Task: estimate the RPBE result for the Heusler Ni2NbGa(110) surface.
Answer: adsorption energy of atomic nitrogen at the GGA-RPBE level -1.77 eV

Q: What does RPBE give for the Ba2In7Ge(112) surface in P-4m2, tetragonal?
A: The adsorption energy of atomic nitrogen at the GGA-RPBE level is 0.35 eV.

Q: What does RPBE give for the (110) surface of HfNi2 in I4/mmm?
A: The adsorption energy of atomic nitrogen at the GGA-RPBE level is -1.10 eV.

Task: estimate the RPBE result for FeB-type LaCu (remark: −2.55 eV on another face).
Answer: adsorption energy of atomic nitrogen at the GGA-RPBE level -1.98 eV

Q: What does RPBE give for the Ba2CuZn(001) surface in Amm2, orthorhombic?
A: The adsorption energy of atomic nitrogen at the GGA-RPBE level is -0.13 eV.

Q: What does RPBE give for the (10-10) surface of InTi4N3 in P63/mmc?
A: The adsorption energy of atomic nitrogen at the GGA-RPBE level is -1.01 eV.

Task: estimate the RPBE result for the Ca3Pt2Cu(101) surface in Pnma, orthorhombic.
Answer: adsorption energy of atomic nitrogen at the GGA-RPBE level 0.55 eV

Q: What does RPBE give for the triclinic Mn4Al11(001) surface?
A: The adsorption energy of atomic nitrogen at the GGA-RPBE level is -0.97 eV.